According to LAK, Pd5AgP (space group P4/mmm) (r2SCAN structure) has a v$_F$ (Fermi-surface average) of 6.79 ×10⁵ m/s.
At the transition-state theory on optB88-vdW//r2SCAN+rVV10 level, the reaction Mo(PhEt)2 → C16H19Mo* + H* (by C-H scission, on the surface's metal atoms; Mo(PhEt)2 = bis(ethylbenzene)molybdenum) at a full inhibitor layer of bis(dimethylamino)dimethylsilane (bound by SiMe2(NMe2)2 → SiC4H12N* + C2H6N*; 1.1 per nm²), less one molecule per cell, on bare TiN(100) (1.78 nm² cell, gas at 10 Pa) (remark: not checked against measurements; from a constrained structure, not a true saddle; with estimated vibrations) shows a log10[k(250 °C)/s⁻¹] for the adsorbed precursor state reacting of 3.6.
At the HSE06 at r2SCAN's lattice level, Se on Si's site next to interstitial O in diamond cubic Si (space group Fd-3m) (charge +2, Cs symmetry, local vibrational mode: the highest of 2, an asymmetric Si-O-Si stretch) shows a harmonic frequency calculated in the 64-atom host supercell with one k-point of 1148 cm^-1.
According to LAK ΔSCF on r2SCAN geometries, a Ga atom (neighbours O at 1.84, 1.86 and 1.96 Å; H at 1.58 Å; nearest metal In at 2.80 Å; 1.58 Å from the defect) at an O vacancy holding two H (charge 0; as two H on metals; the missing O was bonded to 2 In and 1 Ga; nearest metals Ga at 1.8 Å, In at 2.3 Å, In at 2.4 Å, Ga at 3.2 Å and Ga at 3.4 Å) in reduced-density amorphous InGaZnO$_4$ (ρ = 5.24 g cm⁻³) (remark: not checked against measurements; a learned potential made the glass) has a ΔBE(Ga 2p) relative to the Ga mean in the defect-free film of -0.06 eV.
According to r²SCAN, an O atom (bonded to 1 In and 3 Zn; 3.68 Å from the defect) at interstitial H (charge -1; as a hydroxyl; nearest metals In at 2.5 Å, In at 2.6 Å, Zn at 2.6 Å, Zn at 2.7 Å and In at 2.9 Å) in a-InGaZnO (In:Ga:Zn = 5:1:6) (remark: not checked against measurements; a learned potential made the glass; it may ionize in a larger cell; metals trap two of the electrons, and in HSE06 such forms are almost never as stable as charge +1; includes a lasting rearrangement of the glass; without the cell's charged background, about 0.2 eV higher per unit of positive charge; with the core hole its sign may differ) has an initial-state contribution to the O 1s binding energy shift from the average over O atoms in the defect-free film of -0.44 eV and an initial-state O 1s core-level binding energy shift relative to the same atom in the defect-free structure of -0.18 eV.
According to optB88-vdW//r2SCAN+rVV10, the reaction O-H* + Hf(NO3)4 → O-Hf(NO3)3* + HNO3 on β-Si$_3$N$_4$(0001) with surface group densities of 6.0 nm⁻² (OH) and 6.0 nm⁻² (NH) (1.50 nm² of surface per supercell) (remark: r2SCAN+rVV10 missed its lab check on barriers; the slab has a lower form) has a ΔE$_{TS}$ (vs. separated reactants) of -0.78 eV.
At the transition-state theory on ωB97M(2)//PBE0-D3(BJ) level, the gas-phase reaction HfCl4 + H2S → HfCl3(SH) + HCl (remark: not checked against measurements; the barrier from the reactants' complex may be much higher) shows a log10(k′/s⁻¹), with k′ the pseudo-first-order rate constant at 100 Pa co-reactant and 200 °C of -4.5, a log10(k′/s⁻¹), with k′ the pseudo-first-order rate constant at 100 Pa co-reactant and 300 °C of -3.2 and a log10(k′/s⁻¹), with k′ the pseudo-first-order rate constant at 100 Pa co-reactant and 400 °C of -2.2.
At the RPBE level, diffusion of the $\mathrm{In_{Ti}}$-$\mathrm{V_{Ti}}$ complex in C54 TiSi$_2$ (space group Fddd) (path: the lowest for long-range travel along one line) (remark: a rival form or path lies close; not checked against measurements) shows a migration volume (positive if pressure raises the barrier) of 9.9 Å^3, a dE_m/dε for in-plane biaxial strain, (001) plane (ε > 0 in tension) of -148 meV/% and a slope of the hopping barrier versus tensile strain for uniaxial loading along [100] of -62 meV/%.